compound  symmetry  functional  result  experiment
H2 K1 S3  P1, #1  r2SCAN+rVV10  density 1.86 g/cm³; energy above competing phases 15 meV/atom; cohesive energy 2.96 eV/atom  -
sillimanite (Al2SiO5)  Pnma  DFT-r2SCAN  density 3.24 g/cm³; energy above competing phases -1 meV/atom; cohesive energy 6.46 eV/atom  density 3.23 g/cm³ (sillimanite, mineral specific gravity)
PbICl (lead chloride iodide)  P4/nmm, #129  r2SCAN+rVV10  density 6.74 g/cm³; energy above competing phases 15 meV/atom; cohesive energy 3.05 eV/atom  -
B4 Bi1 O12 Sc3  R3̄, #148  DFT-r2SCAN  density 4.49 g/cm³; energy above competing phases 4 meV/atom; cohesive energy 6.61 eV/atom  -
Cd3 Nb4 P6 S6 Ta5  P6̄2m, #189  DFT-r2SCAN  density 7.58 g/cm³; cohesive energy 5.46 eV/atom; states at Fermi level 0.203 per eV per atom  -
In1 O6 Ta1 Ti1  P312, #149  DFT-r2SCAN  density 6.97 g/cm³; energy above competing phases 42 meV/atom; cohesive energy 6.39 eV/atom  -
Au4 Sn4 Zr3  P4̄3m, #215  DFT-r2SCAN  density 9.55 g/cm³; energy above competing phases 20 meV/atom; cohesive energy 4.48 eV/atom  -
W7SbO24  P-1  r2SCAN+U  density 6.91 g/cm³; energy above competing phases 41 meV/atom; states at Fermi level 0.29 per eV per atom  -
Nb1 S2 Ta1 Te2  P3̄m1, #164  optB86b-vdW  density 7.28 g/cm³; energy above competing phases 160 meV/atom; states at Fermi level 1.39 per eV per atom  -
N49 Nb29  Cm, #8  DFT-PBEsol  density 5.52 g/cm³; energy above competing phases 180 meV/atom; states at Fermi level 0.22 per eV per atom  -
As4 Ba1 Ta10 W12  P4/mmm, #123  r2SCAN+rVV10  density 15.07 g/cm³; energy above competing phases 49 meV/atom; cohesive energy 7.64 eV/atom; states at Fermi level 0.40 per eV per atom  -
Ge3 Sn1 Te4  R3m, #160  r2SCAN+rVV10  density 6.10 g/cm³; energy above competing phases 38 meV/atom; cohesive energy 3.29 eV/atom  -
Cs1 Li2 O4 Ti1 Tl1  P1̄, #2  r2SCAN+rVV10  density 5.34 g/cm³; energy above competing phases 87 meV/atom; cohesive energy 4.76 eV/atom  -
Al1 Br2 Cs2 Li1 Te2  P2/c, #13  r2SCAN+rVV10  density 3.99 g/cm³; energy above competing phases 14 meV/atom; cohesive energy 3.29 eV/atom  -
Na1 O4 Pd1 V1  P4₁22, #91  DFT-r2SCAN  density 4.33 g/cm³; energy above competing phases 104 meV/atom; cohesive energy 4.88 eV/atom  -
Ba2 O7 Sr1 Ti2  R3̄m, #166  DFT-r2SCAN  density 5.13 g/cm³; energy above competing phases 75 meV/atom; cohesive energy 6.21 eV/atom  -
C1 Cs1 Pr3 Te3  P6₃/m, #176  r2SCAN+rVV10  density 5.69 g/cm³; energy above competing phases 107 meV/atom  -
Al4 Fe1 Mn2 Ni1  C2/m, #12  DFT-r2SCAN  density 5.29 g/cm³; energy above competing phases 54 meV/atom; cohesive energy 4.12 eV/atom; states at Fermi level 0.42 per eV per atom  -
Co1 Nb1 P1  Pnma, #62  DFT-r2SCAN  density 7.99 g/cm³; energy above competing phases -61 meV/atom; cohesive energy 5.73 eV/atom; states at Fermi level 0.44 per eV per atom  -
lambda-tantalum pentoxide  -  DFT-r2SCAN  density 8.50 g/cm³; energy above competing phases 21 meV/atom; cohesive energy 7.33 eV/atom  Ta2O5 (phase not stated): density 8.2 g/cm³ (printed as specific gravity), cohesive energy 7.16 eV per atom (atomization enthalpy at 298 K, from measured heats, thermochemical cycle)
Ho1 Na1 O6 Pb2  Pmc2₁, #26  DFT-r2SCAN  density 8.66 g/cm³  -
Ba2 Nb1 Ni1 O6  R3m, #160  r2SCAN+U  density 6.52 g/cm³; energy above competing phases 23 meV/atom; states at Fermi level 0.03 per eV per atom  -
B14 Mg6 O30 S1  R3, #146  DFT-PBEsol  density 2.95 g/cm³; energy above competing phases 16 meV/atom  -
Co6Pt18BP3  P4/mmm  DFT-r2SCAN  density 16.35 g/cm³; energy above competing phases 36 meV/atom  -